DFT results

formula & symmetry & system & method & remark & result \\
\hline
Mo(CO)6 adsorbed on bare monoclinic WO3(001) & - & coverage 0.92 per nm², intact & r²SCAN+rVV10 & not checked against measurements & E$_{ad}$ (negative values indicate attraction to the surface) -0.90 eV \\
CH$_2$CO* dissociation into CH$_2$* and CO* on Mo(111) & - & - & rev-vdW-DF2 & this method missed its lab check & E$_a$ from the adsorbed reactant 0.54 eV; energy of the activated complex relative to the reactant in the gas phase -2.13 eV \\
gas-phase dissociation HfCp(OMe)3⁺ → Hf(OMe)3⁺ + Cp & - & - & ωB97M-V//ωB97X-D3(BJ) & not checked against measurements & dissociation energy D_0 2.08 eV \\
amorphous phase of In-Ga-Zn-O with 1:3:2 cation stoichiometry & - & O atom (bonded to 2 Ga and 1 Zn; 3.03 Å from the defect) at interstitial H (charge +1; as a hydroxyl; nearest metals Ga at 2.5 Å, In at 2.6 Å, Zn at 2.7 Å, Ga at 2.9 Å and Ga at 3.3 Å) & r2SCAN & not checked against measurements; a learned potential made the glass; without the cell's charged background, about 0.2 eV higher per unit of positive charge; with the core hole its sign may differ & ΔE$_B$(O 1s, initial state) with respect to the pristine-film O average 0.07 eV; ΔE$_B$(O 1s, initial state) with respect to the same site in the defect-free cell 0.00 eV \\
bare Cu(111) & - & HfCl4 adsorbed on a full inhibitor layer of methanesulfonic acid (bound by MeSO3H → CH3SO3* + ½ H2; 5.4 per nm²), less one molecule per cell,, 1.48 nm² cell, gas at 10 Pa & transition-state theory on optB88-vdW//r²SCAN+rVV10 & not checked against measurements; the inhibitors move aside, over an unknown barrier; the reference layer relaxed to a lower form; with estimated vibrations & base-10 logarithm of the equilibrium fractional coverage of the intact adsorbate at 250 °C, without reactions 0.0 \\
gaseous InF3(thf) & - & thf: tetrahydrofuran & PBE0-D3(BJ) & - & electric dipole moment 6.74 D; energy of the highest occupied molecular orbital -9.19 eV; calculated frontier orbital energy gap 7.42 eV; ZPVE 327.1 kJ/mol; molar entropy under standard conditions of pressure, 298 K 457 J/(mol K); strongest IR band position (harmonic) 606 cm-1 \\
SiH3(NMe2) adsorbed on chlorinated rutile TiO2(110), with 2.6 terminal Cl and 2.6 bridging Cl per nm² & - & not dissociated, surface concentration 0.87E14 cm-2 & HSE06-D3//r²SCAN+rVV10 & not checked against measurements; depends on the slab's thickness; at best metastable, as a reacted form is lower in r2SCAN+rVV10 & E$_{ad}$ (negative values indicate attraction to the surface) -1.09 eV \\
amorphous SiO$_2$ with a surface OH density of 4.1 nm⁻² & - & reacted F2 (split into F (on Si) and FHO (with OH from the slab, with no bond to the surface)), θ = 0.69 nm⁻² & r²SCAN on r²SCAN+rVV10 geometries & one small patch, and a learned potential made the glass; the surface is metastable, as it has a lower form; other products may be lower & ΔVL on adsorption with respect to the adsorbate-free substrate 0.56 eV \\
Pd$_5$ZnP (palladium zinc phosphide) & P4/mmm & J ∥ [010] on (101), single crystal, Fuchs-Sondheimer-type diffuse surfaces with p = 0 & r²SCAN + a Boltzmann size-effect model & not checked against measurements; its bulk resistivity comes from a calculation that missed its lab check & thin-film resistivity at 295 K and 5 nm thickness 26.9 μΩ cm; thin-film resistivity at 295 K and 10 nm thickness 20.1 μΩ cm; thin-film resistivity at 295 K and 20 nm thickness 16.4 μΩ cm \\
P42/nmc-phase Hf$_{0.5}$Zr$_{0.5}$O$_2$ whose cation sites are 3.12% Pb and whose O sites are 1.56% vacant, the vacancies compensating the dopant & - & 0 GPa, Zr$_{16}$Hf$_{15}$PbO$_{63}$ quasirandom supercell, single configuration & r²SCAN+rVV10 & the cell is held, and may deform if free & Born effective charge Z* of Pb (average) 3.27 e; Born effective charge Z* of Hf (average) 5.30 e; Born effective charge Z* of Zr (average) 5.42 e; Born effective charge Z* of O (average) -2.69 e \\
one oxygen atom introduced into the amorphous W$_{36}$Si$_{14}$N$_{50}$ structure & - & in one cell, at the highest saddle of the easiest endless path, with nearby atoms Si 1.64, Si 1.66, N 2.16 Å away, without zero-point energy & r2SCAN & not checked against measurements; for H in metallic glasses such barriers are mostly above the measured ones; a learned potential made the glass & activation energy for permeation per atom relative to triplet O$_2$ gas -0.24 eV; diffusion activation energy E$_D$ 3.77 eV \\
OH-terminated amorphous Al$_2$O$_3$ (7.2 OH nm⁻²) & - & MoO2Cl2 adsorbed on a full inhibitor layer of pivalic acid (bound by tBuCOOH + OH* → C5H9O2* + H2O; 3.6 per nm²), in-plane cell area 1.11 nm², pressure of the gas 10 Pa & transition-state theory on r²SCAN+rVV10 & not checked against measurements; one patch of a glass that a learned potential made; the slab has a lower form; with estimated vibrations & base-10 logarithm of the equilibrium fractional coverage of the intact adsorbate at 400 °C, without reactions -10.9 \\
rearranged configuration of clean monoclinic HfO$_2$(001) after HF adsorption at 0.9 molecules/nm² & - & reaction HF(g) → HF(surface, split or whole), A = 1.05 nm² per surface cell & RPBE//r²SCAN+rVV10 & not checked against measurements & mean energy change of the reaction on going from zero to this coverage -2.23 eV \\
amorphous phase of In-Ga-Zn-O with 4:1:1 cation stoichiometry & - & In atom (neighbours O at 2.03, 2.08, 2.08 and 2.08 Å; nearest metal Zn at 3.02 Å; 2.51 Å from the defect) at an O vacancy holding one H (charge 0; as H on metal; the missing O was bonded to 3 In and 1 Ga; nearest metals In at 1.8 Å, In at 1.9 Å, In at 2.5 Å, In at 3.3 Å and In at 3.4 Å) & LAK on r²SCAN geometries & not checked against measurements; a learned potential made the glass; it may ionize in a larger cell; the isotropic part lacks core polarization; this form is never the stable one in HSE06 & ¹¹⁵In isotropic hyperfine coupling constant 27.4 MHz; smallest-magnitude principal value of the ¹¹⁵In hyperfine tensor 25.2 MHz; principal ¹¹⁵In hyperfine coupling constant of intermediate magnitude 27.3 MHz; principal ¹¹⁵In hyperfine coupling constant of greatest magnitude 29.6 MHz \\
Si–Kr pair (neutral atoms, isolated) & - & lowest-energy electronic solution found, vs. two non-interacting atoms & scalar-relativistic ωB97M-V & not checked against measurements & E$_{int}$ at R = 1.8 Å 4.939 eV; E$_{int}$ at R = 2 Å 2.285 eV; E$_{int}$ at R = 2.2 Å 1.024 eV; E$_{int}$ at R = 2.4 Å 0.415 eV; E$_{int}$ at R = 2.6 Å 0.125 eV; E$_{int}$ at R = 2.8 Å -0.004 eV \\
a-Ga$_2$O$_3$:H_i & - & mean across samples & HISS & a learned potential made the glass; not checked against measurements & E$_c$ − E(+1/-1) between the ground-state sites of the two charge states (q = -1: hydride only) 0.21 eV; E$_C$ − ε(+1/-1) with each charge state at its lowest-energy site 0.32 eV \\
Pd–Ir pair (neutral atoms, isolated) & - & unrestricted formalism, lowest electronic state obtained & scalar-relativistic r²SCAN & - & expectation value of S² at a separation of 0.9 Å 3.76; expectation value of S² at a separation of 1 Å 3.76; expectation value of S² at a separation of 1.1 Å 3.76; expectation value of S² at a separation of 1.2 Å 3.75; expectation value of S² at a separation of 1.3 Å 3.76; expectation value of S² at a separation of 1.4 Å 3.76 \\
gas-phase dissociative electron attachment e⁻ + SnMe2(OH)2 → SnMe(OH)2 + CH3⁻ & - & - & ωB97M-V//ωB97X-D3(BJ) & not checked against measurements & 0 K thermochemical threshold energy 2.85 eV \\
reaction cymene* → cyclo[C(C(CH3)2)CHCHC(CH3)CHCH]* + H* on Ru(10-11) & - & cymene: p-cymene & RPBE//rev-vdW-DF2 & - & E$_a$ from the adsorbed reactant 0.34 eV; energy of the activated complex relative to the reactant in the gas phase -0.22 eV \\
interstitially incorporated Cd in amorphous SiO$_2$ & - & charge: 0, configurational average over supercells & r2SCAN & a learned potential made the glass & Bader charge of Cd in the initial state of the migration 0.10 e; total magnetization at the starting point of the migration path 0 Bohr magnetons; d$_{min}$(Cd–X), X = any atom, migration initial state 3.40 Å; elastic strain energy of the glass network at the start of migration 0.01 eV \\
amorphous indium gallium oxide (In:Ga = 2:1 in atomic ratio) with interstitial hydrogen & - & structure 2, 180 atoms per cell, E$_F$ = E$_C$, μ = ½E(H$_2$) & DD-PBE0 & a learned potential made the glass; not checked against measurements; includes a lasting rearrangement of the glass & formation energy E$_f$ at the most favorable site for OH with two neighboring trapped electrons at charge -1 0.31 eV \\
perovskite-phase SrSnO$_3$ & - & +2% biaxial strain in the (001) film plane, Pnma symmetry, axes of the pseudocubic cell with a ≤ b & r²SCAN+rVV10 & not checked against measurements & cell length a 4.118 Å; lattice constant b 4.118 Å; unit-cell dimension c 3.978 Å; V/Z 67.47 Å^3; mean bridging-anion bond angle between neighbouring octahedra 158.1 degrees \\
amorphous InGaZnO4 of low density (4.75 g/cm³) & - & Zn atom (bonded to 4 O; 3.33 Å from the defect) at interstitial H (charge -1; as a hydroxyl; nearest metals Ga at 2.4 Å, Zn at 2.6 Å, In at 2.8 Å, Zn at 3.3 Å and Zn at 3.4 Å) & r2SCAN & such values missed their lab check; a learned potential made the glass; metals trap two of the electrons, and in HSE06 such forms are almost never as stable as charge +1; includes a lasting rearrangement of the glass & C_Q(⁶⁷Zn) 17.3 MHz; quadrupole asymmetry parameter η 0.74 \\
polar orthorhombic (Pca21) Hf0.5Zr0.5O2 with Al on 6.25% of the cation sites, Sc on 6.25% of the cation sites and compensating vacancies on 3.12% of the O sites & - & stress-free, one quasi-random Hf14Zr14Al2Sc2O62 cell & r2SCAN & not checked against measurements; a more distorted form of the stress-free polar phase is lower & orientationally averaged ε$_∞$ 4.74 \\